We ran HSE06 on MgSbSe2I in C2/m and found that its theoretical min. direct gap is 1.933 eV.

When a neutral As interstitial (As(i)) in ordered ScP0.25As0.25Sb0.5 in P2/m (supercell size: 32 atoms, reference: pure elements) is calculated with SevenNet-l3i5 (machine-learned potential), the formation energy E_f is 0.87 eV.

We ran vdW-DF3-opt1 on the TlZnCl3 (001) surface in C2/m (14.6-Å-thick slab) (remark: doubtful: it includes the strain energy of another functional's geometry) and found that its γ_surf is 0.13 J/m2.

We ran DD-RSH-CAM on KSr2BiO5 in Immm and found that its theoretical Eg is 4.60 eV.

When a (100) film of BaAgCuSb2 (about 7 Å thick (on the ordered crystal's own axes), with Li for the outermost Cu) is calculated with PBEsol, the theoretical Eg is 0.00 eV.

When a neutral Cr-on-Hf antisite (Cr(Hf)) in Hf2WCr3 in R-3m (24-atom simulation cell) is calculated with LDA (remark: doubtful: the run may have ended in a false, metastable or unconverged electronic or spin state), the density of electronic states g(E) within roughly 0.4 eV on either side of the Fermi level is 0.810 states/eV per atom, the net spin magnetisation per cell is 0.023 μB and the highest spin magnetic moment among all atomic sites is 0.070 μB.

We ran PBEsol on a Hf substitutional on vanadium (Hf(V)) in TaVPt6 in P4/mmm (1-in-4 replacement) and found that its substitution energy E_sub is -2.37 eV.

We ran PET-OMAD-S (machine-learned potential) on Ca5Au4Ge in P4/mmm and found that its atomic volume is 22.8 A^3/atom.